First-principles data

r2SCAN+rVV10 gives K₂TeSe₃ (No. 14) a crystal density of 3.75 g/cc, a ΔE vs. competing phases of 11 meV per atom and an atomisation energy per atom of 2.90 eV per atom.

r2SCAN+U+rVV10 predicts that V2WO7 (P21) has a crystal density of 6.13 g/cc and a ΔE vs. competing phases of 37 meV per atom. Experiment gives V2WO7 (monoclinic, C2) a density of 5.41 g/cm³ (directly measured, not X-ray).

r2SCAN+rVV10 gives Sc₂SbS₅ (No. 2) a crystal density of 3.30 g/cc, a ΔE vs. competing phases of 115 meV per atom and an atomisation energy per atom of 4.69 eV per atom.

r2SCAN+rVV10 predicts that NbSeF2 (R32) has a crystal density of 4.37 g/cc, a ΔE vs. competing phases of 88 meV per atom, an atomisation energy per atom of 5.16 eV per atom and a density of states at the Fermi energy of 0.20 per eV per atom.